First-principles data

- clean NiSi(010) slab (Miller indices referred to the Pnma cell with b shortest), surface Ni atom (bonded to 4 Si, and to N of the adsorbate; 0.1 Å above the adsorbate-free surface's top heavy atom) beside intact adsorbed benzotriazole, surface coverage 0.89 nm⁻²: RPBE ΔSCF on r²SCAN+rVV10 geometries (remark: its lab check passed, but had no case like this; the thin slab distorts; the surface is metastable, as it has a lower form; its calibration, in a metal, may not carry over) BE(Ni 2p3/2) relative to the Fermi edge with single-line experimental calibration 852.88 eV
- bare NiAl(110), surface Ni atom (bonded to 6 Al and 4 Ni, and to I of the adsorbate; level with the adsorbate-free surface's top heavy atom) beside intact adsorbed SiI4, coverage 1.08 per nm²: RPBE ΔSCF on r²SCAN+rVV10 geometries (remark: its lab check passed, but had no case like this; at best metastable, as a reacted form is lower) BE(Ni 2p3/2) relative to the Fermi edge with single-line experimental calibration 852.61 eV, Ni 2p3/2 CLS relative to the substrate component -0.27 eV